| Compound | Case | Theory | Remark | Reaction energy to the adsorbed products, relative to the separated reactants [eV] |
|---|---|---|---|---|
| bare (110) face of molybdenum | reaction MoO2Cl2 → MoO2Cl* + Cl* at a full inhibitor layer of isopropanol (bound by iPrOH → C3H7O* + ½ H2; 3.9 per nm²), less one molecule per cell,, 1.54 nm² cell | rev-vdW-DF2//r²SCAN+rVV10 | not checked against measurements | -4.60 |